{"formula": "Cd2Be2S3Se", "sg": "No. 38", "xc": "DFT-r2SCAN", "E_f [eV atom⁻¹]": -0.89}
{"formula": "NaBa2SbO", "sg": "No. 123", "xc": "MS1", "E_f [eV atom⁻¹]": -1.60}
{"formula": "ScAuO2", "sg": "No. 166", "xc": "DFT-r2SCAN", "E_f [eV atom⁻¹]": -2.46}
{"formula": "Cd2ScIn3O8", "sg": "No. 166", "xc": "DFT (LDA)", "E_f [eV atom⁻¹]": -2.11}
{"formula": "PdPtSi2", "sg": "Pmn21", "xc": "SevenNet-l3i5 (machine-learned potential)", "E_f [eV atom⁻¹]": -0.63}
{"formula": "CdSiN2", "sg": "No. 122", "xc": "DFT-PBEsol", "E_f [eV atom⁻¹]": -0.66}
{"formula": "BeZnCd2Se4", "sg": "No. 111", "xc": "PET-OMAD-S+D3(BJ) (machine-learned potential)", "E_f [eV atom⁻¹]": -0.55}
{"formula": "IrCu7", "sg": "No. 123", "xc": "DFT-HSE06", "E_f [eV atom⁻¹]": 0.07}
{"formula": "K6B2As3P", "sg": "P1", "xc": "BEEF-vdW", "E_f [eV atom⁻¹]": -0.40}
{"formula": "InBiO4", "sg": "P2/c", "xc": "PBEsol+D3(BJ)", "remark": "doubtful: it includes the strain energy of another functional's geometry", "E_f [eV atom⁻¹]": -1.26}
{"formula": "ordered Si0.5Ge0.5N", "sg": "No. 31", "xc": "DFT-r2SCAN", "E_f [eV atom⁻¹]": -0.53}
{"formula": "Zr4VWN6", "sg": "No. 12", "xc": "DFT-PBEsol", "remark": "not the ground state", "E_f [eV atom⁻¹]": -1.45}
{"formula": "Ag2CuAsO4", "sg": "No. 82", "xc": "DFT-PBEsol", "E_f [eV atom⁻¹]": -0.60}
{"formula": "Ba2MgAs2", "sg": "No. 36", "xc": "DFT (LDA)", "remark": "doubtful: it includes the strain energy of another functional's geometry", "E_f [eV atom⁻¹]": -1.08}
{"formula": "BaIn2Te4", "sg": "No. 125", "xc": "DFT-PBEsol", "E_f [eV atom⁻¹]": -0.75}
{"formula": "CrCu3Te2Se2", "sg": "Cmm2", "xc": "DFT-HSE06", "E_f [eV atom⁻¹]": -0.24}